Calculated properties

When InBiS2 (C2/m) (at 4 GPa) is calculated with optB88-vdW, the theoretical band gap is 0.00 eV. We ran RS-DDH on K2SnSe3 (P-1) (-1.5% biaxial strain in the (001) plane, other dimensions held) and found that its theoretical band gap is 3.21 eV.